Computed values

RhHf [Pm$\bar{3}$m] by r2SCAN -> interband part of Im ε(ω) at a photon energy of 3 eV 7.7, interband part of Im ε(ω) at a photon energy of 5 eV 13
Al$_{4}$PtPdSr$_{2}$ [Amm2] by r2SCAN -> interband part of Im ε(ω) at a photon energy of 0.5 eV 54, interband part of Im ε(ω) at a photon energy of 0.75 eV 49, interband part of Im ε(ω) at a photon energy of 1 eV 25, interband part of Im ε(ω) at a photon energy of 1.25 eV 19, interband part of Im ε(ω) at a photon energy of 1.5 eV 15, interband part of Im ε(ω) at a photon energy of 2 eV 9.2
GaZnHf$_{2}$ [P4/mmm] by r2SCAN -> interband part of Im ε(ω) at a photon energy of 3 eV 14, interband part of Im ε(ω) at a photon energy of 5 eV 8.9
MgZrSn [P4/nmm] by r2SCAN -> interband part of Im ε(ω) at a photon energy of 0.5 eV 35, interband part of Im ε(ω) at a photon energy of 0.75 eV 32, interband part of Im ε(ω) at a photon energy of 1 eV 28, interband part of Im ε(ω) at a photon energy of 1.25 eV 27, interband part of Im ε(ω) at a photon energy of 1.5 eV 23, interband part of Im ε(ω) at a photon energy of 2 eV 22
Y$_{6}$CO$_{3}$N$_{2}$ [C2/m] by r2SCAN -> interband part of Im ε(ω) at a photon energy of 3 eV 2.4, interband part of Im ε(ω) at a photon energy of 5 eV 2.9
SnGa$_{4}$Zn [C2/m] by r2SCAN -> interband part of Im ε(ω) at a photon energy of 3 eV 11, interband part of Im ε(ω) at a photon energy of 5 eV 2.3
V2CuAl [P21/m] by r2SCAN -> interband part of Im ε(ω) at a photon energy of 3 eV 23, interband part of Im ε(ω) at a photon energy of 5 eV 8.5
BiMg$_{5}$Sb$_{2}$ [Immm] by r2SCAN+rVV10 -> interband part of Im ε(ω) at a photon energy of 3 eV 17, interband part of Im ε(ω) at a photon energy of 5 eV 7.6
RhRu$_{2}$Y$_{3}$ [P4/mmm] by r2SCAN -> interband part of Im ε(ω) at a photon energy of 0.5 eV 63, interband part of Im ε(ω) at a photon energy of 0.75 eV 21, interband part of Im ε(ω) at a photon energy of 1 eV 9.5, interband part of Im ε(ω) at a photon energy of 1.25 eV 12, interband part of Im ε(ω) at a photon energy of 1.5 eV 12, interband part of Im ε(ω) at a photon energy of 2 eV 11
YScPd2Al4 [Amm2] by r2SCAN -> interband part of Im ε(ω) at a photon energy of 0.5 eV 42, interband part of Im ε(ω) at a photon energy of 0.75 eV 29, interband part of Im ε(ω) at a photon energy of 1 eV 27, interband part of Im ε(ω) at a photon energy of 1.25 eV 30, interband part of Im ε(ω) at a photon energy of 1.5 eV 26, interband part of Im ε(ω) at a photon energy of 2 eV 18
Ba2Pt6CuSi [R-3m] by r2SCAN -> interband part of Im ε(ω) at a photon energy of 0.5 eV 25, interband part of Im ε(ω) at a photon energy of 0.75 eV 30, interband part of Im ε(ω) at a photon energy of 1 eV 36, interband part of Im ε(ω) at a photon energy of 1.25 eV 35, interband part of Im ε(ω) at a photon energy of 1.5 eV 28, interband part of Im ε(ω) at a photon energy of 2 eV 19
In$_{4}$ZrMg$_{3}$ [I4/mmm] by r2SCAN -> interband part of Im ε(ω) at a photon energy of 3 eV 20, interband part of Im ε(ω) at a photon energy of 5 eV 3.7